Simulation summary

| Crystal | Symmetry | Method | Result |
|---|---|---|---|
| Ca4GeN4 | P21/c | DFT (r2SCAN) | average Bader charge of Ca 1.44 e; average Bader charge of Ge 1.78 e; average Bader charge of N -1.88 e |
| Y2Ir9B6 | P6/mmm | DFT (r2SCAN) | average Bader charge of Y 1.90 e; average Bader charge of Ir -0.50 e; average Bader charge of B 0.11 e |
| Zr3Rh4Zn | R-3m | DFT (r2SCAN) | average Bader charge of Zr 1.68 e; average Bader charge of Rh -1.29 e; average Bader charge of Zn 0.14 e |
| C12H9BrN2O | P-1 | r2SCAN+rVV10 | average Bader charge of C 0.24 e; average Bader charge of H 0.13 e; average Bader charge of O -1.23 e; average Bader charge of N -1.32 e; average Bader charge of Br -0.12 e |
| K2CdNp3O12 | P-1 | r2SCAN+U | average Bader charge of K 0.92 e; average Bader charge of Cd 1.43 e; average Bader charge of Np 2.93 e; average Bader charge of O -1.01 e |
| MgAg2Au3 | Cmmm | DFT (r2SCAN) | average Bader charge of Mg 1.63 e; average Bader charge of Ag 0.12 e; average Bader charge of Au -0.62 e |
| SrCrF6 | C2/m | r2SCAN+U | average Bader charge of Sr 1.79 e; average Bader charge of Cr 2.33 e; average Bader charge of F -0.69 e |
| Ca2NiCu4Ga3 | P-4m2 | DFT (r2SCAN) | average Bader charge of Ca 1.40 e; average Bader charge of Ni -0.33 e; average Bader charge of Cu -0.47 e; average Bader charge of Ga -0.20 e |